## monoclinic Cu5Ru (C2/m, #12), (100) surface, 7.7 Å film
r2SCAN meta-GGA results
density of states within about 0.2 eV of the Fermi level: 0.523 states/eV per atom

## ZrPtSe2Te2 (P-3m1), neutral Te interstitial, 24-atom cell, from the pure elements
HSE06 hybrid DFT results
remark: doubtful: it includes the strain energy of another functional's geometry
defect formation energy: 2.83 eV

## orthorhombic IrO4Ti (Pmn2_1, #31), (010) surface, 9.1 Å film
OFR2 results
work function: 5.92 eV

## chalcopyrite As2GaIn, (110) surface, 10.4 Å film
HSE06 hybrid DFT results
electron affinity: 3.86 eV

## Pb3CdSeTe3 (Cm), (010) surface, 11.0 Å film
BEEF-vdW results
ionization energy: 4.80 eV

## orthorhombic InNi5 (Cmmm, #65), (100) surface, 3.6 Å film
DFT (PBEsol) results
density of states within about 0.2 eV of the Fermi level: 1.520 states/eV per atom
spin polarisation near the Fermi level: -65.32 %
largest spin moment on one atom: 0.612 μB

## tetragonal CCoRhY2 (P4/mmm, #123), neutral Co vacancy (V(Co)), 30-atom cell, from the pure elements
SevenNet-l3i5 (machine-learned potential) results
defect formation energy: 2.25 eV

## tetragonal SSnY2 (I4_1/amd, #141)
r2SCAN+D3(BJ) results
calculated band gap: 0.00 eV

## BaPtTeO6 (P312), (11-20) surface, 7.9 Å film
r2SCAN meta-GGA results
remark: doubtful: the cells may differ in a second way, such as a distortion that only some of them made, so their differences needn't come from the stated change
electron affinity: 4.93 eV

## monoclinic Ni5V (C2/m, #12)
SevenNet-l3i5 (machine-learned potential) results
energy of formation: -0.21 eV/atom

## monoclinic AgAuTe (C2/m, #12), S substitutional on Te (S(Te)), 12.5% S
DFT (PBEsol) results
lattice constant a: 7.505 Å
lattice constant b: 6.639 Å
lattice constant c: 5.575 Å
mean distance from the doped site to its 4 nearest neighbours: 2.489 Å
change in volume per atom: -1.643 %

## monoclinic S3Se5Sn3Ti (Pm, #6)
PET-OMat-S+D3(BJ) (machine-learned potential) results
lowest optical phonon at the zone centre (negative if imaginary): 51.34 cm⁻¹

## triclinic K2O3SW (P-1, #2), Ta substitutional on W (Ta(W)), 1 in 4
HSE06 hybrid DFT results
calculated widest gap near the Fermi level: 2.632 eV
calculated gap between filled and empty levels: 1.879 eV
net spin moment of the cell: 1 μB
largest spin moment on one atom: 0.444 μB

## SrCuO2 (Cmcm), As substituting for O (3-fold site), 1 in 16
r2SCAN meta-GGA results
lattice constant a: 3.649 Å
lattice constant b: 16.36 Å
lattice constant c: 3.929 Å
mean distance from the doped site to its 3 nearest neighbours: 2.291 Å
change in volume per atom: 2.619 %

## rhombohedral MnNa2O6Te (R3, #146), Cr substitutional on Mn (Cr(Mn)), 1 in 4
HSE06 hybrid DFT results
remark: doubtful: it includes the strain energy of another functional's geometry
substitution energy: -0.53 eV

## LaYBiTe (R3m), neutral Y vacancy, 52-atom cell
HSE06 hybrid DFT results
density of states within about 0.4 eV of the Fermi level: 0.324 states/eV per atom

## Zr2Co6B (Fm-3m), neutral B vacancy, 36-atom cell, from the pure elements
PET-OMat-S (machine-learned potential) results
defect formation energy: 2.25 eV

## Ni3AgCu2Sn2 (Pm)
HSE06 hybrid DFT results
calculated band gap: 0.00 eV

## orthorhombic CuSr (Pnma, #62), neutral Cu vacancy (V(Cu)) (site 2 of 2), 32-atom cell, Cu-rich
BEEF-vdW results
remark: doubtful: it includes the strain energy of another functional's geometry
defect formation energy: 0.44 eV

## trigonal Cd2CsP2Rb (P-3m1, #164), (11-20) surface, 4.4 Å film
HSE06 hybrid DFT results
calculated band gap: 1.51 eV

## tetragonal NiPRh (P4/nmm, #129)
HSE06 hybrid DFT results
remark: doubtful: it includes the strain energy of another functional's geometry
energy of formation: -0.84 eV/atom

## Pd3PtZn2 (P4/mmm)
WC results
density of states within about 0.4 eV of the Fermi level: 0.641 states/eV per atom

## tetragonal O8PbZr3 (I-42m, #121), neutral Zr vacancy (V(Zr)) (4-fold site), 24-atom cell, from the pure elements
r2SCAN meta-GGA results
defect formation energy: 16.81 eV

## CsRb2YI6 (R3), Se substituting for I (site 1 of 2), 1 in 18
RS-DDH results
remark: doubtful
calculated widest gap near the Fermi level: 3.284 eV